Q: What does LDA on r2SCAN+rVV10 geometries give for a polar o-phase (Pca21) ZrO2 (111) film with 6 layers of metal ions and vacuum on both sides (polar axis c, with 1 × (OH⁻ added on the positive face and H⁺ added on the negative face), doped with 1 Ge for Zr per 46 Å² cell, dopants in the outermost cation layer at the polarization's positive face) (remark: the same calculation in r2SCAN+rVV10 missed its lab check)?
A: The E_seg of Ge from mid-film, negative = favorable is -0.710 eV per Ge.

Q: What does ωB97M-V/SMD//B3LYP-D4 with no outer waters give for the aqueous conversion of [VO(C4H4O6)(H2O)3] (distorted octahedral, doublet, ligand bound by 1 alcohol O and 1 carboxyl O, protonated at alcohol O and carboxyl O) to [VO(C4H4O6)(H2O)2] (square pyramidal, doublet, ligand bound by 1 alcohol O and 1 carboxyl O, protonated at alcohol O and carboxyl O) (balanced by liquid water; ligand, in any protonation state: L-tartrate) (remark: not checked against measurements)?
A: The change in standard Gibbs free energy at 25 °C is -3.7 kJ/mol.

Q: What does ωB97M-V/C-PCM//B3LYP-D4 give for the aqueous Si-N bond scission in Si(OSiH3)(NH2)2-NHSiH3, a silicon oxynitride cluster, by HF in the presence of H3PO4 (reactants plus 3 explicit H2O, preformed etchant complex conc. 1 M, associative mechanism) (remark: this method missed its lab check; the change with temperature is unreliable; probably overstates the barrier, as another protonated group would leave first; another of the molecules may react from a side branch more easily; ωB97M-V's Si-N barriers are far below those from measured etch rates)?
A: The lg(k/s⁻¹) per bond from Eyring theory at 80 °C and c(preassociated etchant) = 1 mol/L is 0.9 and the lg(k/s⁻¹) per bond from Eyring theory at 160 °C and c(preassociated etchant) = 1 mol/L is 3.3.

Task: estimate the DFT-r2SCAN result for cleavage through a sheet of Si on Mo sites in the (001) plane of MoSi2 in I4/mmm (C11b structure, 2.44 Si per nm² or 1 per 4 primitive cells of the plane, neutral cell, cut between atomic planes 1.33 Å apart, with Si outermost on both sides).
Answer: cleavage stress σ at an opening of 0.25 Å (unrelaxed) 23.4 GPa, cleavage stress σ at an opening of 0.45 Å (unrelaxed) 28.4 GPa, cleavage stress σ at an opening of 0.52 Å (unrelaxed) 28.7 GPa, cleavage stress σ at an opening of 0.65 Å (unrelaxed) 28.0 GPa, cleavage stress σ at an opening of 0.9 Å (unrelaxed) 24.8 GPa and cleavage stress σ at an opening of 1.4 Å (unrelaxed) 14.3 GPa

Task: estimate the harmonic transition-state theory on optB88-vdW//rev-vdW-DF2 result for the reaction Zr(C2H5)Cp2Cl* → ZrCp2Cl* + C2H5* on Al-terminated D023-ZrAl3(110) (remark: the same calculation in rev-vdW-DF2 missed its lab check on barriers).
Answer: lg(k_fwd/s⁻¹) at 200 °C 8.7, lg(k_fwd/s⁻¹) at 300 °C 9.3, lg(k_fwd/s⁻¹) at 400 °C 9.8 and base-10 logarithm of the per-site reverse rate constant in s⁻¹ at 300 °C and unit coverages 2.6

Q: What does LAK on r2SCAN geometries give for an O atom (bonded to 1 In, 1 Ga and 2 Zn; 2.85 Å from the defect) at an O vacancy holding one H (charge +1; as H on metal; the missing O was bonded to 2 In and 1 Ga; nearest metals In at 2.0 Å, Ga at 2.0 Å, In at 2.1 Å, Ga at 3.2 Å and Zn at 3.6 Å) in a-In–Ga–Zn–O with cation ratio In:Ga:Zn = 2:1:2 (remark: such values missed their lab check; a learned potential made the glass; includes a lasting rearrangement of the glass)?
A: The C_Q(¹⁷O) is 2.30 MHz.

Task: estimate the r2SCAN+rVV10 with HSE06 band edges result for Rh on Ga's site in GaAlSb2 in P-4m2 (an ordered alloy) (remark: spin-orbit coupling matters here, and is left out; less sure for a partly filled d or f shell; a lower state may be missing).
Answer: charge-state transition level (1+/0) referenced to the VBM 0.37 eV, charge-state transition level (1+/0) under the CBM 0.72 eV, charge-state transition level (0/1-) referenced to the VBM 0.71 eV and charge-state transition level (0/1-) under the CBM 0.38 eV

Task: estimate the G0W0@ωB97X-D3(BJ)//ωB97X-D3(BJ) result for gaseous HfCl2Br2 (name: dibromodichlorohafnium) (remark: not checked against measurements).
Answer: IE of occupied level 1, numbered from the top with degenerate levels merged 11.3 eV, IE of occupied level 2, numbered from the top with degenerate levels merged 11.5 eV, IE of occupied level 3, numbered from the top with degenerate levels merged 12.0 eV, IE of occupied level 4, numbered from the top with degenerate levels merged 12.4 eV, IE of occupied level 5, numbered from the top with degenerate levels merged 12.4 eV and IE of occupied level 6, numbered from the top with degenerate levels merged 12.8 eV

Q: What does r2SCAN+rVV10 give for the reaction Si-O + NH3 → Si-NH2 + H-O of one molecule with one Si-O bond in compacted amorphous SiO2 (post-reaction structure for a 1.62 Å scissile bond chosen as representative, where the attacked silicon had 4 O ligands and the leaving oxygen bound 2 Si at 137° to the bond) (remark: the glass is a bond-switching model; other bonds change too; the attacked bond doesn't fully break)?
A: The d(Si–O) between the attacked and leaving atoms is 1.96 Å, the Si–N distance (attacked atom to the molecule's N) is 1.82 Å, the distance d(N–H) between the molecule's N and the H being transferred is 3.13 Å and the distance of the transferred hydrogen atom from the leaving oxygen atom is 0.97 Å.

Q: What does HSE06 + a hydrogenic model with r2SCAN's band mass give for Br_Se in MgZn7Se8 in F-43m (ordered alloy, 16e Wyckoff site, mixed Zn3Mg1 coordination shell, average bond length 2.47 Å) (remark: the host's gap may be too narrow; this method missed its lab check)?
A: The charge-state transition level (1+/0) referenced to the VBM is 2.47 eV and the charge-state transition level (1+/0) under the CBM is 0.02 eV.

Task: estimate the LAK on r2SCAN geometries result for a Ga atom (with a share of the trapped electrons; neighbours O at 1.96, 2.04, 2.07 and 2.17 Å; nearest metal Ga at 2.87 Å; 1.81 Å from the defect) at an O vacancy holding one H (charge -1; as H on metal; the missing O was bonded to 1 In and 2 Ga; nearest metals In at 1.8 Å, Ga at 1.8 Å, Ga at 2.4 Å, Ga at 3.2 Å and Ga at 3.3 Å) in a-In–Ga–Zn–O with cation ratio In:Ga:Zn = 1:4:1 (remark: such values missed their lab check; a learned potential made the glass; metals trap two of the electrons, and in HSE06 such forms are almost never as stable as charge +1).
Answer: ⁷¹Ga C_Q -9.1 MHz and EFG asymmetry parameter η 0.47

Q: What does r2SCAN on r2SCAN+rVV10 geometries give for reacted TaF5 (split into F4Ta (on Hf and O) and F (on Hf)) on clean (-111)-oriented monoclinic HfO2 surface (areal coverage of 0.76 per square nanometer) (remark: other products may be lower)?
A: The adsorbate-induced VL shift vs. the surface before adsorption is 0.90 eV.